r2SCAN meta-GGA predicts that Co3 Sb2 Te1 Y1 Zr2 in P3m1 has a calculated density of 7.85 g cm⁻³, a signed distance to the hull of all other phases (positive above) of 142 meV per atom and a cohesive energy Ec of 4.85 eV atom⁻¹.
r2SCAN meta-GGA predicts that Cu2 S1 in P43212 has a calculated density of 6.06 g cm⁻³, a signed distance to the hull of all other phases (positive above) of 24 meV per atom and a cohesive energy Ec of 3.77 eV atom⁻¹. In experiments on it, the density is 5.93 g/cm³ (tetragonal, quenched high-pressure form, specific gravity). In experiments on Cu2 S1 (phase not stated), the cohesive energy is 3.55 eV per atom (heats of formation).
r²SCAN+rVV10 predicts that Cd1 S1 in P4/nmm has a calculated density of 5.54 g cm⁻³, a signed distance to the hull of all other phases (positive above) of 182 meV per atom and a cohesive energy Ec of 2.81 eV atom⁻¹. Experiment gives Cd1 S1 (P63mc) a cohesive energy of 2.84 eV per atom (heats of formation). Experiment gives Cd1 S1 (phase not stated) a density of 4.82 g/cm³ (single crystal, hexagonal, class 6mm).
rev-vdW-DF2 gives Sb5 Te11 in R-3m a calculated density of 6.30 g cm⁻³, a signed distance to the hull of all other phases (positive above) of 35 meV per atom and a DOS at the Fermi level of 0.32 per eV per atom.
r2SCAN meta-GGA predicts that w-BAs has a calculated density of 5.20 g cm⁻³, a signed distance to the hull of all other phases (positive above) of 33 meV per atom and a cohesive energy Ec of 4.60 eV atom⁻¹. When BAs (F-43m) is measured, the density is 5.22 g/cm³.
r2SCAN meta-GGA gives Y3CP in C2/m a calculated density of 4.37 g cm⁻³, a signed distance to the hull of all other phases (positive above) of 61 meV per atom, a cohesive energy Ec of 5.61 eV atom⁻¹ and a DOS at the Fermi level of 0.50 per eV per atom.
r²SCAN+U predicts that Mo2 O6 W1 in Pbcn has a calculated density of 7.44 g cm⁻³ and a signed distance to the hull of all other phases (positive above) of 21 meV per atom.
r2SCAN meta-GGA predicts that La1 Na1 Sn1 in F-43m has a calculated density of 4.37 g cm⁻³, a signed distance to the hull of all other phases (positive above) of 137 meV per atom and a cohesive energy Ec of 3.29 eV atom⁻¹.
r2SCAN meta-GGA gives N2 Os1 Tc3 in P-6m2 a calculated density of 12.71 g cm⁻³, a cohesive energy Ec of 6.11 eV atom⁻¹ and a DOS at the Fermi level of 0.611 per eV per atom.
r2SCAN meta-GGA gives N1 O5 Sc6 in C2/m a calculated density of 4.55 g cm⁻³, a signed distance to the hull of all other phases (positive above) of 46 meV per atom, a cohesive energy Ec of 6.62 eV atom⁻¹ and a DOS at the Fermi level of 0.33 per eV per atom.
r²SCAN+U predicts that Co1 Cu3 O6 Rh2 in P-3m1 has a calculated density of 6.88 g cm⁻³ and a signed distance to the hull of all other phases (positive above) of 29 meV per atom.
r2SCAN meta-GGA predicts that H2 Li1 Pd1 in P4/mmm (no spin) has a calculated density of 5.40 g cm⁻³, a cohesive energy Ec of 2.97 eV atom⁻¹ and a DOS at the Fermi level of 0.108 per eV per atom.
r2SCAN meta-GGA gives Ba6 K1 Nb3 O13 in P4mm a calculated density of 5.95 g cm⁻³, a cohesive energy Ec of 5.95 eV atom⁻¹ and a DOS at the Fermi level of 0.13 per eV per atom.
r²SCAN+U predicts that Na2 Ni5 O10 in C2/m has a calculated density of 4.32 g cm⁻³ and a signed distance to the hull of all other phases (positive above) of 12 meV per atom.
r2SCAN meta-GGA predicts that B4 Re1 W1 in Pmma has a calculated density of 12.32 g cm⁻³, a signed distance to the hull of all other phases (positive above) of 4 meV per atom, a cohesive energy Ec of 7.12 eV atom⁻¹ and a DOS at the Fermi level of 0.25 per eV per atom.
r²SCAN+rVV10 gives Hf3 Te4 in P63/m a calculated density of 8.63 g cm⁻³, a signed distance to the hull of all other phases (positive above) of 15 meV per atom, a cohesive energy Ec of 5.17 eV atom⁻¹ and a DOS at the Fermi level of 0.33 per eV per atom.
r2SCAN meta-GGA gives Hf1 Re1 Si1 in P-62m a calculated density of 13.91 g cm⁻³, a signed distance to the hull of all other phases (positive above) of -226 meV per atom, a cohesive energy Ec of 7.01 eV atom⁻¹ and a DOS at the Fermi level of 0.22 per eV per atom.
r2SCAN meta-GGA predicts that Li2Ta2TeSe3 in P3m1 has a calculated density of 8.02 g cm⁻³, a signed distance to the hull of all other phases (positive above) of 41 meV per atom and a cohesive energy Ec of 4.62 eV atom⁻¹.
HSEsol gives Hg1 S1 in Pa-3 a calculated density of 8.62 g cm⁻³ and a signed distance to the hull of all other phases (positive above) of 83 meV per atom. As measured, Hg1 S1 (cinnabar (α, hexagonal), P3121) has a density of 8.18 g/cm³.
r²SCAN+U predicts that MnFe2O5 in Pnnm has a calculated density of 4.09 g cm⁻³ and a signed distance to the hull of all other phases (positive above) of 101 meV per atom.
r²SCAN+U predicts that BiNiO3 in R3 has a calculated density of 8.52 g cm⁻³ and a signed distance to the hull of all other phases (positive above) of 37 meV per atom.
optB86b-vdW predicts that S1 Sn1 in P4/nmm has a calculated density of 5.00 g cm⁻³ and a signed distance to the hull of all other phases (positive above) of 135 meV per atom. As measured, S1 Sn1 (Pnma) has a density of 5.08 g/cm³ (288 to 298 K).
DFT (PBEsol) gives B1 In1 Mg2 O5 in P2/m a calculated density of 4.47 g cm⁻³.
r²SCAN+U predicts that AlTi3B6O16 in Cm has a calculated density of 3.90 g cm⁻³.